DFT results

1. HfSnS4 (C2/m), sheet, 1 layer: PBE+D3(BJ) mean distance to the nearest neighbour 2.551 Å, height between the outermost atoms 2.945 Å, lattice constant a 3.627 Å, lattice constant b 6.360 Å
2. W2Mo (No. 69), (001) facet, 6.7 Å film: GGA-PBE mean distance to the nearest neighbour 2.690 Å, distance between the film's outermost nuclei 4.342 Å, shortest distance between two atoms 2.690 Å
3. Pd2Cu3 (No. 166), (10-11) facet, 7.0 Å film: GGA-PBE mean distance to the nearest neighbour 2.520 Å, distance between the film's outermost nuclei 5.825 Å, shortest distance between two atoms 2.474 Å
4. Co2PdNi (No. 166), (11-20) facet, 5.1 Å film: GGA-PBEsol mean distance to the nearest neighbour 2.373 Å, distance between the film's outermost nuclei 4.240 Å, shortest distance between two atoms 2.302 Å
5. TaAs (No. 109), (110) facet, 4.9 Å film: r²SCAN mean distance to the nearest neighbour 2.585 Å, distance between the film's outermost nuclei 4.029 Å, shortest distance between two atoms 2.552 Å
6. ReSSe (No. 160), nanosheet, 2 layers: PBE+D3(BJ) mean distance to the nearest neighbour 2.442 Å, height between the outermost atoms 9.857 Å, mean spacing of the layers 6.439 Å
7. orthorhombic CsPbBr3 (No. 62), (010) facet, 6.8 Å film: GGA-PBEsol mean distance to the nearest neighbour 2.986 Å, distance between the film's outermost nuclei 7.117 Å, shortest distance between two atoms 2.794 Å
8. RuNiGe2 (No. 123), (110) facet, 4.3 Å film: GGA-PBE mean distance to the nearest neighbour 2.531 Å, distance between the film's outermost nuclei 2.345 Å, shortest distance between two atoms 2.510 Å
9. Na3Ag2Cl5 (C2/m), (100) surface, 11.5 Å film: GGA-PBE mean distance to the nearest neighbour 2.635 Å, distance between the film's outermost nuclei 10.46 Å, shortest distance between two atoms 2.495 Å
10. ilmenite-type ZnTiO3, (0001) facet, 13.8 Å film: r²SCAN mean distance to the nearest neighbour 1.891 Å, distance between the film's outermost nuclei 11.93 Å, shortest distance between two atoms 1.852 Å
11. MnFe2Co (No. 99), (110) facet, 5.9 Å film: GGA-PBEsol mean distance to the nearest neighbour 2.367 Å, distance between the film's outermost nuclei 4.132 Å, shortest distance between two atoms 2.324 Å
12. NbTaMo2 (No. 225), (110) facet, 6.8 Å film: GGA-PBEsol mean distance to the nearest neighbour 2.728 Å, distance between the film's outermost nuclei 4.427 Å, shortest distance between two atoms 2.726 Å
13. Cu2GaBi (No. 187), (11-20) facet, 4.1 Å film: GGA-PBEsol mean distance to the nearest neighbour 2.445 Å, distance between the film's outermost nuclei 3.700 Å, shortest distance between two atoms 2.357 Å
14. gamma-TiCu, (110) facet, 8.8 Å film: GGA-PBE mean distance to the nearest neighbour 2.562 Å, distance between the film's outermost nuclei 6.579 Å, shortest distance between two atoms 2.534 Å
15. TaNbCN (No. 160), (11-20) facet, 7.9 Å film: GGA-PBE mean distance to the nearest neighbour 2.097 Å, distance between the film's outermost nuclei 6.389 Å, shortest distance between two atoms 2.043 Å
16. skippenite (Bi2Se2Te) (No. 166), nanosheet, 2 layers: r2SCAN+D3(BJ) mean distance to the nearest neighbour 2.940 Å, height between the outermost atoms 17.23 Å, mean spacing of the layers 9.970 Å
17. Ge5Si2C (No. 156), (11-20) facet, 7.5 Å film: GGA-PBEsol mean distance to the nearest neighbour 2.233 Å, distance between the film's outermost nuclei 7.038 Å, shortest distance between two atoms 1.848 Å
18. HfTi2N3 (I4/mmm), (110) surface, 8.7 Å film: GGA-PBE mean distance to the nearest neighbour 2.079 Å, distance between the film's outermost nuclei 6.722 Å, shortest distance between two atoms 2.019 Å
19. HfZrSi2, thin (100)-oriented layer, about 11 Å thick (on the ordered crystal's own axes), with Ta for the outermost Zr: GGA-PBE mean distance to the nearest neighbour 2.626 Å, height between the outermost atoms 9.095 Å, distance from a replaced site to the nearest atom of the rest of the film 2.574 Å
20. Sn2GeSe6 (No. 12), nanosheet, 2 layers: PBE+D3(BJ) mean distance to the nearest neighbour 2.644 Å, height between the outermost atoms 9.263 Å, mean spacing of the layers 5.978 Å
21. TaWMo3 (No. 8), (010) facet, 6.7 Å film: GGA-PBEsol mean distance to the nearest neighbour 2.666 Å, distance between the film's outermost nuclei 4.450 Å, shortest distance between two atoms 2.640 Å
22. dhcp Co, (0001) facet, 6.1 Å film: GGA-PBE mean distance to the nearest neighbour 2.454 Å, distance between the film's outermost nuclei 3.972 Å, shortest distance between two atoms 2.454 Å
23. Fe, thin (111)-oriented layer, about 8 Å thick, with Mn for the outermost Fe: GGA-PBE mean distance to the nearest neighbour 2.427 Å, height between the outermost atoms 7.677 Å, distance from a replaced site to the nearest atom of the rest of the film 2.559 Å
24. MgIn5 (P-62m), (10-10) surface, 10.1 Å film: GGA-PBE mean distance to the nearest neighbour 3.230 Å, distance between the film's outermost nuclei 8.053 Å, shortest distance between two atoms 3.194 Å